Computed values

crystal	space group	system	method	computed band gap [eV]
tetragonal BeCu2HfTe4	I-4	-	HSE06 hybrid DFT	1.60
tetragonal Hf3GeO8	I-42m	lattice parameters set to Hf3SiO8 values	WC	4.61
triclinic C5H10N2NiO8	P-1	at 2 gigapascals	HSE06 hybrid DFT	4.58
monoclinic TiMo4Al	C2/m	uniaxial [001] strain of -0.75%	DFT (PBEsol)	0.00
tetragonal Ti2Co3Al	P4/mmm	-	TPSS	0.00
hexagonal LaZnAl	P63mc	[11-20]–[1-100] shear strain: +3.38%	HSE06 hybrid DFT	0.00
Sr2TeCl2	R-3m	-	HSE06+D3	3.65
tetragonal TiCo2Ge	P4/mmm	-	HISS	0.00